bare W(110), reaction Ru(EtCp)2 → C14H17Ru* + H* (by C-H scission; Ru(EtCp)2 = bis(ethylcyclopentadienyl)ruthenium) at a full inhibitor layer of butanethiol (bound by BuSH → C4H9* + S* + ½ H2; 2.7 per nm²), 1.48 nm² cell, gas at 10 Pa | transition-state theory on r2SCAN+rVV10 (remark: not checked against measurements; an unconfirmed saddle; the inhibitors move aside, over an unknown barrier; with estimated vibrations) | Arrhenius activation energy Ea with the adsorbed state as initial state, T = 250 °C: 1.29 eV | log10(ν / s⁻¹) of the reaction out of the adsorbed state at 250 °C: 12.6 | base-10 logarithm of the unimolecular rate constant from the adsorbed state in s⁻¹ at 250 °C: 0.2 | log kb (base 10, backward reaction, s⁻¹) at 250 °C: 4.9 | log10 of the fraction of impinging molecules that react at 250 °C: -10.2
CH₃N(CH₃)CHCH₂(ads) → CH₃N(CH₃)CCH₂(ads) + H(ads) on NiAl(110) with mixed Al/Ni termination | optB88-vdW//rev-vdW-DF2 (remark: not checked against measurements) | reaction energy with each species adsorbed separately: 0.09 eV
hydroxylated β-Ga2O3(010), with 5.8 terminal OH and 5.8 bridging OH per nm², etch step HBr(g) → Br (on 1 Ga) + H (on 1 OH) (HBr splitting its H-Br bond, starting over Ga and O), 1.37 nm² cell | HSE06-D3(BJ)//r2SCAN+rVV10 | calculated electronic band gap of the thin slab prior to the step, with surface states included: 4.62 eV | HOMO level of the slab before the etch step (E_vac = 0): -7.80 eV | E_LUMO (slab, before reaction, vs. vacuum): -3.18 eV | calculated energy gap Eg of the thin slab with its surface states after reaction, before product desorption: 3.70 eV
reaction [Si(C₂H₃O₂)(OH)₃] + C₂H₄O₂ ⇌ [Si(C₂H₃O₂)₂(OH)₂] + H₂O in aqueous solution, ligand, in any protonation state: acetate | ωB97M-V/C-PCM//B3LYP-D4 with no outer waters (remark: not checked against measurements, and ωB97M-V/SMD's mean absolute error on binding constants is 8.1 log units) | base-10 logarithm of the equilibrium constant at 25 °C: -4.9